{"formula": "BiCd(BF4)F6", "sg": "P21/c", "xc": "r2SCAN+SOC", "SOC-induced valence-band spin splitting [meV]": 0.00, "spin-splitting parameter α of the valence band [eV Å]": 0.00, "spin-orbit-induced spin splitting in the conduction band [meV]": 0.00, "conduction band spin splitting parameter α_c [eV Å]": 0.00}
{"formula": "SrMgP2O7", "sg": "P21/c", "xc": "r²SCAN", "average Bader charge of Sr [e]": 1.71, "average Bader charge of Mg [e]": 1.78, "average Bader charge of P [e]": 3.88, "average Bader charge of O [e]": -1.61}
{"formula": "Ba₃BiSb", "sg": "P2₁/c", "xc": "r2SCAN+rVV10", "Ba 5p electron count per atom (filled states)": 6.0, "VBM-referenced center of mass of the occupied Ba 5p partial DOS [eV]": -13.77, "Bi 6s electron count per atom (filled states)": 1.8, "VBM-referenced center of mass of the occupied Bi 6s partial DOS [eV]": -9.68, "Bi 6p electron count per atom (filled states)": 4.9, "VBM-referenced center of mass of the occupied Bi 6p partial DOS [eV]": -1.17}
{"formula": "BaPt(BO3)2", "sg": "R-3", "xc": "r²SCAN", "formation energy per atom [eV per atom]": -2.19}